Compound & Case & Method & Mean length of the stretching bonds [Å] \\
\hline
hydroxylated α-cristobalite SiO₂(101) (single silanols, 4.9 OH/nm²) & band of the Hf-O stretch of OH bonded to Hf (one mode per cell) at the reacting site before the step O-HfCl2(OH)* + H2O → O-HfCl(OH)2* + HCl (earlier: HfCl4 binds at O-H and loses Cl as HCl, then H2O replaces the grafted group's Cl with OH, releasing HCl), 1.6 nm² per periodic cell & rev-vdW-DF2 & 2.004 \\